- Ba7PdB6O18 [R-3]: r2SCAN with spin–orbit coupling (remark: The holes are so heavy that they may hop rather than move in bands, which the calculation assumes) intrinsic carrier density at 900 K 1.6e+16 cm⁻³
- gamma-tellurium dioxide: r2SCAN a-axis thermal pressure coefficient at 300 K 1.0 MPa/K, compressive thermal stress along b per unit temperature rise in a fixed cell at 300 K 1.9 MPa/K, c-axis thermal pressure coefficient at 300 K 1.2 MPa/K
- GaMnSe3 [Cmc21]: r2SCAN+rVV10 (remark: without LO-TO splitting) highest-frequency Γ mode without LO–TO splitting 276 cm-1
- HgAg2GeTe4 [I-4], holes: r2SCAN with spin–orbit coupling (remark: The undoped crystal's own electrons and holes change the coefficient by 10 μV/K or more up to 10¹⁹ per cm³ at 300 K, up to 10¹⁹ at 600 K and up to 10²⁰ at 900 K, and the second set's often at heavier doping and lower temperature too. Those values, of which some even have their sign reversed, hang on the gap, and on giving electrons and holes the same relaxation time. r2SCAN usually makes a gap too narrow. HSE06 gives these bands a gap of 0.33 eV) thermoelectric power (TEP) at 900 K with doping of 1e+18 per cubic centimetre -43 uV/K, thermoelectric power (TEP) at 900 K with doping of 1e+19 per cubic centimetre 9 uV/K, thermoelectric power (TEP) at 900 K with doping of 1e+20 per cubic centimetre 189 uV/K, thermoelectric power (TEP) at 900 K with doping of 1e+21 per cubic centimetre 92 uV/K